Simulation summary

Calculations on one HCl molecule in amorphous SiO2 (densified) (diffusion bottleneck of a single cell, in an Si10O10 ring, centered 2.08 Å from the closest atom of the guest-free glass, closest contact d(H–O) = 1.97 Å) with r2SCAN+rVV10 (remark: the glass is a bond-switching model; for the intact gas, which may also react with the glass) yield a site-to-site jump distance across the barrier of 4.3 angstrom, a maximum net displacement of a glass atom in the jump over the barrier of 0.4 angstrom, a hopping barrier for that one jump from its shallower minimum, using coarser settings of 1.02 eV and an E_m of that single hop from its lower-energy site (coarser settings) of 2.12 eV.